With PBEsol on HSE06 geometries, we obtain for a Si vacancy (charge +1; spin moment 1 μB; 6.4 Å into the 4H-SiC from the interface at the C face (000-1) of 4H-SiC; nearest its centre are C at 0.5 Å, C at 1.7 Å and C at 1.7 Å) in a stack of 4H-SiC with SiO2 films on its polar faces (remark: atoms' shifts narrowly missed their lab check; one small model of the interface; atoms move off their sites) an initial-state C 1s binding energy shift due to the defect, for a single atom 0.5 Å from the defect centre of 2.75 eV, a defect-induced C 1s BE shift without final-state effects (one atom 1.7 Å from the defect center, lower signed value of the 2 site types there) of 1.06 eV, a mean initial-state C 1s core-level shift (CLS) in binding energy due to the defect for 2 atoms at 1.7 Å from its centre (higher in value of 2 inequivalent sets there) of 1.15 eV, a defect-induced initial-state Si 2p binding-energy shift averaged over 5 atoms 3.0 Å from the defect center (lower-valued of 2 site types at that distance) of 0.41 eV, an initial-state ΔBE(Si 2p) due to the defect (single atom, higher ΔBE of 2 site types 3.0 Å from defect center) of 0.46 eV and an initial-state C 1s binding energy shift due to the defect, for a single atom 3.1 Å from the defect centre of 0.59 eV.